Simulation summary

- IrRu (P-6m2, #187), (11-20) facet, 4.1 Å film: r2SCAN surface energy γ 3.28 J m⁻²
- GePt2SrZn (I-4m2, #119), (100) facet, 8.7 Å film: HISS (remark: doubtful: it includes the strain energy of another functional's geometry) surface energy γ 0.99 J m⁻²
- PoY (Fm-3m, #225), (10-10) facet, 7.6 Å film: PBEsol surface energy γ 0.73 J m⁻²
- As2CuU (P4/nmm, #129), (100) facet, 5.9 Å film: HSE06 (remark: doubtful: it includes the strain energy of another functional's geometry) surface energy γ 1.27 J m⁻²